First-principles data

Formula & Space group & Functional & Remark & ΔH$_f$ [eV atom⁻¹] \\
\hline
monoclinic MoInOCl$_4$ & C2, no. 5 & r²SCAN & doubtful: it includes the strain energy of another functional's geometry & -1.31 \\